Calculated properties

When V3Mo3Sb2 [R32] is calculated with TM, the calculated band gap is 0.00 eV. When LaYCu2O4 [P-3m1] is calculated with DFT (PBEsol), the formation energy from the elements is -2.33 eV atom⁻¹. We ran RPA@r²SCAN on Be3SO2 [Cmc21] and found that its mixing enthalpy with respect to P63mc BeO and P63mc BeS is 210.3 meV atom⁻¹. We ran PET-OMAD-S (machine-learned potential) on Sr2TlInCl2Br4 [Pm] and found that its Hill shear modulus is 6.35 GPa, its aggregate Young's modulus Y (VRH) is 16.72 GPa, its maximum zone-centre vibrational frequency of the computational cell is 183.1 cm-1, its mixing enthalpy with respect to P21/m SrInClBr2 and P21/m SrTlClBr2 is -0.063 meV atom⁻¹, its ν (Hill average) is 0.318 and its vL (polycrystal) is 2.311 km s⁻¹. When YTi2Al4 [I4/mmm] is calculated with DFT (PBEsol), the intrinsic resistivity at 300 K is 46.3 uOhm cm. We ran r2SCAN meta-GGA on Sc6In2GaS3 [C2/m] and found that its density of states within about 0.4 eV of the Fermi energy is 0.456 states/eV per atom, its maximum zone-centre vibrational frequency of the computational cell is 361.1 cm-1 and its mixing enthalpy with respect to R-3m Sc2InS and R-3m Sc2GaS is 19.63 meV atom⁻¹. We ran DFT-LDA on P2S3 [P-1] and found that its calculated band gap is 1.60 eV. We ran DFT (PBEsol) on Ga8PAs5Sb2 [R3m] and found that its V/N is 23.8 Å³/atom.